Computed values

formula	space group	functional	result
Sb2YZr	#166	r²SCAN+rVV10	ε2^inter(0.5 eV) 16; ε2^inter(0.75 eV) 14; ε2^inter(1 eV) 11; ε2^inter(1.25 eV) 10; ε2^inter(1.5 eV) 11; ε2^inter(2 eV) 12
AuBa4Pt3	#25	r2SCAN meta-GGA	ε2^inter(0.5 eV) 10; ε2^inter(0.75 eV) 5.0; ε2^inter(1 eV) 6.6; ε2^inter(1.25 eV) 9.1; ε2^inter(1.5 eV) 12; ε2^inter(2 eV) 14
IrNi2Zn8	#65	r2SCAN meta-GGA	ε2^inter(3 eV) 10; ε2^inter(5 eV) 6.7
V3B4	Immm	r2SCAN meta-GGA	ε2^inter(3 eV) 16; ε2^inter(5 eV) 9.3
Ca2FN2	#15	r2SCAN meta-GGA	ε2^inter(0.5 eV) 5.8; ε2^inter(0.75 eV) 12; ε2^inter(1 eV) 8.4; ε2^inter(1.25 eV) 2.0; ε2^inter(1.5 eV) 0.27; ε2^inter(2 eV) 0.18
AuSc2Sn	#139	r2SCAN meta-GGA	ε2^inter(0.5 eV) 40; ε2^inter(0.75 eV) 36; ε2^inter(1 eV) 22; ε2^inter(1.25 eV) 15; ε2^inter(1.5 eV) 11; ε2^inter(2 eV) 9.1
Hf3S6Sc	#12	r2SCAN meta-GGA	ε2^inter(0.5 eV) 5.3; ε2^inter(0.75 eV) 1.5; ε2^inter(1 eV) 4.9; ε2^inter(1.25 eV) 16; ε2^inter(1.5 eV) 7.9; ε2^inter(2 eV) 2.3
InPt4Rh	#12	r2SCAN meta-GGA	ε2^inter(0.5 eV) 114; ε2^inter(0.75 eV) 86; ε2^inter(1 eV) 63; ε2^inter(1.25 eV) 52; ε2^inter(1.5 eV) 38; ε2^inter(2 eV) 24
Nb8Pd	I4/mmm	r2SCAN meta-GGA	ε2^inter(0.5 eV) 118; ε2^inter(0.75 eV) 96; ε2^inter(1 eV) 70; ε2^inter(1.25 eV) 49; ε2^inter(1.5 eV) 37; ε2^inter(2 eV) 25
Ge6Mo2Ti	#21	r2SCAN meta-GGA	ε2^inter(3 eV) 23; ε2^inter(5 eV) 20
Cu5La4Pd2	#10	r2SCAN meta-GGA	ε2^inter(0.5 eV) 75; ε2^inter(0.75 eV) 47; ε2^inter(1 eV) 35; ε2^inter(1.25 eV) 28; ε2^inter(1.5 eV) 21; ε2^inter(2 eV) 13
AlB4Nb	#191	r2SCAN meta-GGA	ε2^inter(0.5 eV) 15; ε2^inter(0.75 eV) 20; ε2^inter(1 eV) 28; ε2^inter(1.25 eV) 27; ε2^inter(1.5 eV) 24; ε2^inter(2 eV) 24